DFT results

[hybrid DFT (HSE06)] NaIF (I4/mmm): ΔE_f = -1.68 eV atom⁻¹
[hybrid DFT (HSE06)] vanadium indium tin carbide V₄InSnC₂ (#187): ΔE_f = -0.44 eV atom⁻¹
[SevenNet-0 (machine-learned potential)] Pb2HgSSe2 (P3m1): ΔE_f = -0.35 eV atom⁻¹
[PET-OMat-S (machine-learned potential)] cadmium mercury zinc sulfide CdHg₄Zn₃S₈ (#156): ΔE_f = -0.41 eV atom⁻¹
[MS-PBEl] Sr3BPO3 (P63/mmc): ΔE_f = -2.33 eV atom⁻¹
[r²SCAN+D3(BJ)-ATM] TaSbO₅ (#85): ΔE_f = -2.15 eV atom⁻¹
[DFT-PBEsol] intermetallic InPtAl₅ (#123): ΔE_f = -0.24 eV atom⁻¹
[hybrid DFT (HSE06)] Pt3Si (I4/mcm): ΔE_f = -0.63 eV atom⁻¹ [experiment: Pt3Si (phase not stated): formation enthalpy -210.9 kJ/mol]
[DFT-PBEsol] Cu₂SiSe₂Te (#44): ΔE_f = -0.20 eV atom⁻¹
[DFT (LDA)] TiW₂C₂Si (#8) (remark: doubtful: it includes the strain energy of another functional's geometry): ΔE_f = -0.05 eV atom⁻¹
[RPA@PBEsol] intermetallic CoMn (#221) (remark: doubtful: it includes the strain energy of another functional's geometry): ΔE_f = -0.05 eV atom⁻¹
[SevenNet-l3i5 (machine-learned potential)] sodium magnesium thallium fluoride NaMgTlF₄ (#107): ΔE_f = -2.80 eV atom⁻¹
[PET-OMAD-S (machine-learned potential)] AgYBaSTe₂ (#63): ΔE_f = -1.40 eV atom⁻¹
[hybrid DFT (HSE06)] BaLiSH (#129) (remark: doubtful: it includes the strain energy of another functional's geometry): ΔE_f = -1.27 eV atom⁻¹
[DFT (LDA)] PbB₂ZrO₆ (#148): ΔE_f = -2.74 eV atom⁻¹
[DFT (r2SCAN)] intermetallic TaFe₄Pd (#216): ΔE_f = -0.08 eV atom⁻¹
[PBEsol+SOC] cesium lead iridium hydride CsPbIrH₆ (#156) (remark: doubtful: it includes the strain energy of another functional's geometry): ΔE_f = -0.17 eV atom⁻¹
[DFT (LDA)] Sn₂Ge₂SSe₂Te (#25) (remark: doubtful: it includes the strain energy of another functional's geometry): ΔE_f = -0.24 eV atom⁻¹
[DFT (r2SCAN)] V₆Ge₂P (#189): ΔE_f = -0.53 eV atom⁻¹
[DFT (r2SCAN)] cesium rubidium gold bromide CsRb₅Au₂Br₄ (#12): ΔE_f = -1.47 eV atom⁻¹
[DFT (r2SCAN)] Sc₂Ba₂AsP (#74): ΔE_f = -1.11 eV atom⁻¹
[DFT (r2SCAN)] Ga₃PtPd₂Zr₃Li₃ (#44): ΔE_f = -0.76 eV atom⁻¹
[MS-PBEl] intermetallic Ir₃Al₅ (#10): ΔE_f = -0.55 eV atom⁻¹
[MS2] intermetallic Mg₃YCu₄ (#123) (remark: doubtful: it includes the strain energy of another functional's geometry): ΔE_f = -0.06 eV atom⁻¹
[r²SCAN+D3(BJ)] silver mercuric iodide (#121): ΔE_f = -0.51 eV atom⁻¹
[DFT-PBEsol] CaWS4 (I41/a): ΔE_f = -0.90 eV atom⁻¹
[LAK] LaAgCdAs2 (P3m1) (remark: doubtful: it includes the strain energy of another functional's geometry): ΔE_f = -0.78 eV atom⁻¹
[PET-OMat-S (machine-learned potential)] TiSi3C4 (R3m): ΔE_f = -0.16 eV atom⁻¹
[OFR2] rocksalt indium(II) selenide (#225): ΔE_f = -0.51 eV atom⁻¹ [experiment: InSe (phase not stated): formation enthalpy -28.2 kcal/mol (298 K, combustion calorimetry)]
[hybrid DFT (HSE06)] intermetallic Hf₂MoAg (#225) (remark: doubtful: it includes the strain energy of another functional's geometry): ΔE_f = 0.02 eV atom⁻¹
[DFT (r2SCAN)] calcium aluminum telluride CaAl₂Te₄ (#97): ΔE_f = -0.91 eV atom⁻¹
[DFT (LDA)] caesium calcium iodide (#63) (remark: doubtful: it includes the strain energy of another functional's geometry): ΔE_f = -1.93 eV atom⁻¹